DFT results

PBEsol predicts that phosphorus interfacial diffusion at the coincidence-lattice interface of Ir(111) against O-terminated SiO<sub>2</sub> α-quartz (0001) (coincidence-site match of 13:4 surface cells, θ = 13.9°, SiO<sub>2</sub> strain -0.4%, -0.4%) (remark: the same calculation in r2SCAN missed its lab check; an idealized interface; metastable, as the host can rebuild around the defect) has a migration energy of the P interstitial or interstitialcy along [-101] of 1.50 eV and a migration energy of the P interstitial or interstitialcy along [1-21] of 1.50 eV.